With r2SCAN+rVV10, we obtain for the reaction Sr-O + HCl → Sr-Cl + H-O of one molecule with one Sr-O bond in amorphous SrTiO3 (at one 2.66 Å bond picked for a low transition state, with the attacked Sr bonded to 7 O, and the leaving O to 1 Ti and 3 Sr at angles of 81°, 107° and 136° to the bond, in the product) (remark: a learned potential made the glass; other bonds change too; the molecule falls apart with no barrier) a distance from the attacked Sr to the leaving O of 3.30 Å, a distance from the attacked Sr to the molecule's Cl of 2.95 Å, a distance from the molecule's Cl to the transferred H of 4.27 Å and a distance from the leaving O to the transferred H of 1.01 Å.